Relaxed structures from a DFT study of perovskite CaTiO3 with 1 W for Ti and 1 Ca vacancy in 8 formula units; lowest arrangement found, stress-free

They can include metastable forms, forms that only their symmetry keeps from distorting, and reference structures, such as a clean host or a free molecule. Many lattices were held, and may come from another functional. Learned potentials proposed many of the starting structures, and made any amorphous part.

A crystal, started in the perovskite structure (7 Ca, 24 O, 7 Ti and 1 W atoms), loosely relaxed in PBEsol with the lattice free:
39
Lattice="7.5928 -0.0667 -0.003 -0.0668 7.6581 -0.002 -0.003 -0.002 7.5957" pbc="T T T"
O 5.262 1.62 0.045
O 2.131 2.228 0.014
O 1.548 5.532 0.012
O 5.821 6.088 0.017
O 7.548 1.555 1.532
O 5.946 3.753 1.5
O 2.254 0.032 1.614
O 3.774 5.432 1.636
Ti 1.926 1.829 1.899
Ti 1.759 5.618 1.943
Ti 5.663 5.632 1.92
W 5.72 1.893 1.973
O 1.629 3.814 2.12
O 7.533 6.125 2.093
O 5.398 0.033 2.218
O 3.839 2.248 2.244
O 1.692 1.511 3.784
O 6.063 2.101 3.758
Ca 3.518 3.975 3.838
O 5.398 5.436 3.79
O 2.152 5.962 3.803
Ca 3.664 0.045 3.879
Ca 7.466 -0.045 3.882
O 3.813 2.203 5.347
O 5.44 0.014 5.38
O 1.658 3.818 5.499
O -0.051 6.132 5.537
Ti 1.891 1.841 5.684
Ti 1.789 5.634 5.67
Ti 5.691 5.566 5.698
Ti 5.664 1.813 5.754
O 2.22 0.01 5.98
O -0.014 1.641 6.04
O 3.76 5.464 5.961
O 5.897 3.785 6.123
Ca 0.178 3.624 7.532
Ca 3.869 3.738 7.548
Ca 3.814 7.315 7.574
Ca 0.139 7.453 7.568

A crystal, started in the perovskite structure (7 Ca, 24 O, 7 Ti and 1 W atoms), relaxed in PBEsol with the lattice free:
39
Lattice="7.6074 -0.0025 -0.0067 -0.0025 7.6142 0.0784 -0.0067 0.0785 7.6249" pbc="T T T"
O 1.671 1.575 0.019
O 6.1 1.542 0.068
O 2.223 5.982 0.067
O 5.475 6.023 0.075
Ca 3.779 0.053 0.197
Ca 3.811 3.993 0.157
O 3.917 2.107 1.526
O 6.048 3.738 1.554
O 1.719 3.768 1.556
O 0.042 6.073 1.785
Ti 1.969 1.874 2.013
W 5.791 1.91 2.003
Ti 1.882 5.585 2.03
Ti 5.755 5.637 2.07
O 5.425 0.029 2.221
O 3.878 5.294 2.154
O 2.284 7.625 2.25
O 0.016 1.582 2.294
O 2.386 2.153 3.812
O 5.377 2.22 3.788
Ca 0.073 7.293 3.85
O 1.773 5.498 3.873
O 5.949 5.492 3.867
Ca 3.781 0.123 4.011
Ca 3.804 3.996 4.128
O 3.857 5.94 5.518
O 1.685 7.644 5.486
O 6.045 7.663 5.464
O 0.048 2.208 5.586
Ti 1.861 1.931 5.731
Ti 5.737 1.899 5.793
Ti 1.932 5.718 5.828
Ti 5.741 5.729 5.871
O 3.894 1.579 5.984
O 2.246 3.836 6.058
O 5.476 3.83 6.097
O 0.049 5.588 6.147
Ca 0.103 3.671 7.474
Ca 0.101 7.52 7.548

A crystal, started in the perovskite structure (7 Ca, 24 O, 7 Ti and 1 W atoms), relaxed in r2SCAN+rVV10 with the lattice free:
39
Lattice="7.6174 -0.0025 -0.0072 -0.0025 7.6185 0.0693 -0.0072 0.0694 7.6285" pbc="T T T"
O 1.675 1.58 0.02
O 6.102 1.543 0.067
Ca 3.818 3.988 0.146
O 2.217 5.977 0.062
O 5.492 6.021 0.069
Ca 3.786 0.046 0.183
O 3.925 2.102 1.531
O 6.05 3.734 1.552
O 1.725 3.768 1.562
O 0.041 6.064 1.781
Ti 1.969 1.877 2.003
W 5.799 1.91 2.004
Ti 1.887 5.591 2.025
O 3.884 5.306 2.149
Ti 5.767 5.639 2.063
O 5.44 0.029 2.223
O 2.276 7.625 2.242
O 0.012 1.582 2.286
O 2.381 2.145 3.811
O 5.388 2.217 3.784
Ca 0.075 7.309 3.848
O 1.777 5.494 3.872
O 5.955 5.483 3.863
Ca 3.789 0.107 4.007
Ca 3.809 3.988 4.116
O 3.862 5.933 5.526
O 1.696 7.642 5.488
O 6.042 7.661 5.458
O 0.048 2.197 5.577
Ti 1.863 1.931 5.722
Ti 5.744 1.898 5.794
Ti 1.932 5.713 5.821
Ti 5.752 5.725 5.86
O 3.9 1.587 5.984
O 2.242 3.83 6.057
O 5.49 3.823 6.098
O 0.048 5.589 6.137
Ca 0.103 3.677 7.481
Ca 0.1 7.52 7.553

A crystal, started in the perovskite structure (7 Ca, 24 O, 7 Ti and 1 W atoms), relaxed in LDA with the lattice free:
39
Lattice="7.5295 -0.0038 -0.0055 -0.0037 7.5441 0.0864 -0.0055 0.0867 7.5435" pbc="T T T"
O 1.643 1.545 0.036
O 6.043 1.516 0.074
O 2.207 5.934 0.081
O 5.403 5.973 0.09
Ca 3.743 0.058 0.206
Ca 3.776 3.981 0.163
O 3.87 2.097 1.504
O 1.694 3.734 1.537
O 5.993 3.713 1.529
O 0.037 6.039 1.768
Ti 1.942 1.866 1.977
W 5.731 1.895 1.972
Ti 1.871 5.549 2.006
Ti 5.702 5.595 2.038
O 3.833 5.238 2.149
O 5.358 0.026 2.211
O 0.021 1.568 2.294
O 2.269 7.549 2.254
O 2.375 2.142 3.784
O 5.302 2.206 3.76
O 1.737 5.438 3.848
O 5.894 5.434 3.842
Ca 0.075 7.231 3.804
Ca 3.753 0.137 3.976
Ca 3.768 3.972 4.089
O 1.652 7.574 5.435
O 5.985 7.59 5.409
O 0.044 2.187 5.532
O 3.812 5.887 5.464
Ti 1.876 1.922 5.66
Ti 5.693 1.906 5.71
Ti 1.911 5.674 5.761
Ti 5.69 5.689 5.796
O 3.843 1.55 5.933
O 2.224 3.799 6.015
O 5.41 3.791 6.046
O 0.044 5.529 6.11
Ca 0.11 3.631 7.389
Ca 0.099 7.458 7.449
